{"formula": "NiCu", "sg": "No. 221", "xc": "PET-OMat-S (machine-learned potential)", "remark": "doubtful: the cell is unstable against strain in DFT", "elastic constant C11 [GPa]": 174.3, "elastic constant C12 [GPa]": 174.2, "elastic constant C44 [GPa]": 128.3}
{"formula": "Hf2TiW3C2", "sg": "No. 156", "xc": "PET-OMat-S (machine-learned potential)", "elastic constant C11 [GPa]": 204.5, "elastic constant C12 [GPa]": 221.6, "elastic constant C13 [GPa]": 110.1, "elastic constant C33 [GPa]": 312.0, "elastic constant C44 [GPa]": 21.32}
{"formula": "BaMgC2N4", "sg": "No. 166", "xc": "PET-OMat-S (machine-learned potential)", "elastic constant C11 [GPa]": 43.62, "elastic constant C12 [GPa]": 46.76, "elastic constant C13 [GPa]": 45.45, "elastic constant C33 [GPa]": 198.9, "elastic constant C44 [GPa]": 8.26}
{"formula": "CrMn2Fe", "sg": "No. 225", "xc": "DFT (r2SCAN)", "remark": "doubtful: the cell is unstable against strain in DFT", "elastic constant C11 [GPa]": 20.92, "elastic constant C12 [GPa]": 47.97, "elastic constant C44 [GPa]": -39.76}
{"formula": "InBPSb", "sg": "No. 115", "xc": "PET-MAD-S 1.6 (machine-learned potential)", "elastic constant C11 [GPa]": 114.0, "elastic constant C12 [GPa]": 32.34, "elastic constant C13 [GPa]": 67.03, "elastic constant C33 [GPa]": 111.9, "elastic constant C44 [GPa]": -10.57}
{"formula": "RuCo3Ni4Ge4", "sg": "No. 156", "xc": "MACE-MPA-0 (machine-learned potential)", "elastic constant C11 [GPa]": 245.7, "elastic constant C12 [GPa]": 197.3, "elastic constant C13 [GPa]": 113.0, "elastic constant C33 [GPa]": 253.6, "elastic constant C44 [GPa]": 28.66}
{"formula": "Hf3TiO8", "sg": "I-42m", "xc": "hybrid DFT (HSE06)", "remark": "doubtful: the cell is unstable against strain in DFT", "elastic constant C11 [GPa]": 401.9, "elastic constant C12 [GPa]": 206.7, "elastic constant C13 [GPa]": 98.73, "elastic constant C33 [GPa]": 329.6, "elastic constant C44 [GPa]": 5.05}
{"formula": "AuCuSO", "sg": "No. 160", "xc": "DFT (r2SCAN)", "remark": "doubtful: the cell is unstable against strain in DFT", "elastic constant C11 [GPa]": 13.33, "elastic constant C12 [GPa]": 152.1, "elastic constant C13 [GPa]": 94.35, "elastic constant C33 [GPa]": 216.1, "elastic constant C44 [GPa]": -3.44}
{"formula": "Y3Ni3Cd2N2", "sg": "R-3m", "xc": "PET-OMat-S (machine-learned potential)", "remark": "doubtful: the cell is unstable against strain in DFT", "elastic constant C11 [GPa]": 84.27, "elastic constant C12 [GPa]": 97.59, "elastic constant C13 [GPa]": 72.67, "elastic constant C33 [GPa]": 194.3, "elastic constant C44 [GPa]": 5.39}
{"formula": "SrZrN2", "sg": "No. 122", "xc": "DFT (r2SCAN)", "remark": "doubtful: the cell is unstable against strain in DFT", "elastic constant C11 [GPa]": 210.4, "elastic constant C12 [GPa]": 64.60, "elastic constant C13 [GPa]": 78.29, "elastic constant C33 [GPa]": 69.36, "elastic constant C44 [GPa]": 49.95}
{"formula": "BeCaO2", "sg": "No. 122", "xc": "MACE-MPA-0 (machine-learned potential)", "elastic constant C11 [GPa]": 270.2, "elastic constant C12 [GPa]": 84.49, "elastic constant C13 [GPa]": 88.96, "elastic constant C33 [GPa]": 99.70, "elastic constant C44 [GPa]": 71.32}
{"formula": "Ni2Cu2InBi", "sg": "P-6m2", "xc": "PET-OMat-S (machine-learned potential)", "elastic constant C11 [GPa]": -91.17, "elastic constant C12 [GPa]": 351.1, "elastic constant C13 [GPa]": 60.16, "elastic constant C33 [GPa]": 166.8, "elastic constant C44 [GPa]": 11.32}
{"formula": "Na2InScSe4", "sg": "No. 82", "case": "fixed Na2InGaSe4 cell", "xc": "DFT-PBEsol", "elastic constant C11 [GPa]": 59.17, "elastic constant C12 [GPa]": 36.37, "elastic constant C13 [GPa]": 29.74, "elastic constant C33 [GPa]": 18.61, "elastic constant C44 [GPa]": 6.69}
{"formula": "TiRh2Ga", "sg": "No. 225", "xc": "DFT (r2SCAN)", "remark": "doubtful: the cell is unstable against strain in DFT", "elastic constant C11 [GPa]": 175.2, "elastic constant C12 [GPa]": 236.8, "elastic constant C44 [GPa]": 97.25}
{"formula": "Ni2AuSn", "sg": "No. 216", "xc": "PET-OMat-S (machine-learned potential)", "elastic constant C11 [GPa]": 123.6, "elastic constant C12 [GPa]": 152.6, "elastic constant C44 [GPa]": 40.93}
{"formula": "MnGa2", "sg": "I4/mmm", "xc": "PET-OMat-S (machine-learned potential)", "elastic constant C11 [GPa]": 115.8, "elastic constant C12 [GPa]": 158.4, "elastic constant C13 [GPa]": 101.4, "elastic constant C33 [GPa]": 174.7, "elastic constant C44 [GPa]": 92.85}
{"formula": "InGa2BN4", "sg": "R3m", "xc": "PET-OMat-S (machine-learned potential)", "remark": "doubtful: the cell is unstable against strain in DFT", "elastic constant C11 [GPa]": -528.2, "elastic constant C12 [GPa]": 895.9, "elastic constant C13 [GPa]": 85.47, "elastic constant C33 [GPa]": 430.8, "elastic constant C44 [GPa]": 21.47}
{"formula": "AgLuS2", "sg": "R-3m", "xc": "PET-OMat-S (machine-learned potential)", "elastic constant C11 [GPa]": 127.5, "elastic constant C12 [GPa]": 53.23, "elastic constant C13 [GPa]": 47.47, "elastic constant C33 [GPa]": 81.90, "elastic constant C44 [GPa]": -1.62}
{"formula": "WZnGa2", "sg": "No. 119", "xc": "SevenNet-0 (machine-learned potential)", "elastic constant C11 [GPa]": 177.2, "elastic constant C12 [GPa]": 207.3, "elastic constant C13 [GPa]": 159.4, "elastic constant C33 [GPa]": 320.5, "elastic constant C44 [GPa]": 56.11}
{"formula": "silicon tetrahydride", "sg": "No. 217", "xc": "vdW-DF-cx", "elastic constant C11 [GPa]": 2.05, "elastic constant C12 [GPa]": 1.87, "elastic constant C44 [GPa]": 2.96}
{"formula": "NaLiVF6", "sg": "No. 149", "xc": "PET-OMat-S (machine-learned potential)", "elastic constant C11 [GPa]": 58.05, "elastic constant C12 [GPa]": 43.31, "elastic constant C13 [GPa]": 36.05, "elastic constant C33 [GPa]": 89.86, "elastic constant C44 [GPa]": 3.76}
{"formula": "Mn2MoN", "sg": "No. 187", "xc": "SevenNet-0 (machine-learned potential)", "elastic constant C11 [GPa]": 317.7, "elastic constant C12 [GPa]": 344.4, "elastic constant C13 [GPa]": 186.0, "elastic constant C33 [GPa]": 358.1, "elastic constant C44 [GPa]": 5.14}
{"formula": "V5Zn2Al", "sg": "No. 139", "xc": "PET-MAD-S 1.6 (machine-learned potential)", "remark": "doubtful: the cell is unstable against strain in DFT", "elastic constant C11 [GPa]": 150.5, "elastic constant C12 [GPa]": 188.8, "elastic constant C13 [GPa]": 108.4, "elastic constant C33 [GPa]": 267.8, "elastic constant C44 [GPa]": 95.50}
{"formula": "La4SbS7", "sg": "No. 115", "xc": "SevenNet-0 (machine-learned potential)", "elastic constant C11 [GPa]": 114.0, "elastic constant C12 [GPa]": 62.10, "elastic constant C13 [GPa]": 28.74, "elastic constant C33 [GPa]": 97.51, "elastic constant C44 [GPa]": -19.74}
{"formula": "HfPdCoGa", "sg": "F-43m", "xc": "MACE-MPA-0 (machine-learned potential)", "elastic constant C11 [GPa]": 169.2, "elastic constant C12 [GPa]": 169.0, "elastic constant C44 [GPa]": 47.20}
{"formula": "CrMnPt4Al2", "sg": "P4/mmm", "xc": "DFT-PBEsol", "remark": "not the ground state", "elastic constant C11 [GPa]": 257.2, "elastic constant C12 [GPa]": 164.0, "elastic constant C13 [GPa]": 174.5, "elastic constant C33 [GPa]": 302.2, "elastic constant C44 [GPa]": 98.78, "Poisson's ratio (Hill average)": 0.327}
{"formula": "TaIr3Ga2", "sg": "No. 123", "case": "at 5 gigapascals", "xc": "hybrid DFT (HSE06)", "remark": "doubtful", "elastic constant C11 [GPa]": 500.1}
{"formula": "sodium hexafluoroplatinate(IV)", "sg": "No. 164", "xc": "PET-MAD-S 1.6 (machine-learned potential)", "remark": "doubtful: the cell is unstable against strain in DFT", "elastic constant C11 [GPa]": 85.19, "elastic constant C12 [GPa]": 31.74, "elastic constant C13 [GPa]": 24.96, "elastic constant C33 [GPa]": 50.47, "elastic constant C44 [GPa]": -8.72}
{"formula": "MgTaPt2", "sg": "No. 225", "xc": "MACE-MPA-0 (machine-learned potential)", "elastic constant C11 [GPa]": 129.8, "elastic constant C12 [GPa]": 184.0, "elastic constant C44 [GPa]": 36.06}
{"formula": "K3TaSeTe3", "sg": "No. 160", "xc": "PET-OMat-S (machine-learned potential)", "elastic constant C11 [GPa]": 15.04, "elastic constant C12 [GPa]": 9.23, "elastic constant C13 [GPa]": 7.42, "elastic constant C33 [GPa]": 23.30, "elastic constant C44 [GPa]": 3.80}
{"formula": "ScBN2", "sg": "No. 160", "xc": "DFT-PBEsol", "remark": "doubtful: the cell is unstable against strain in DFT", "elastic constant C11 [GPa]": 122.5, "elastic constant C12 [GPa]": 217.7, "elastic constant C13 [GPa]": 124.9, "elastic constant C33 [GPa]": 522.5, "elastic constant C44 [GPa]": -192.5}
{"formula": "PdNi6Ag2In3", "sg": "No. 156", "xc": "PET-OMat-S (machine-learned potential)", "elastic constant C11 [GPa]": 206.4, "elastic constant C12 [GPa]": 114.9, "elastic constant C13 [GPa]": 80.04, "elastic constant C33 [GPa]": 172.6, "elastic constant C44 [GPa]": 3.70}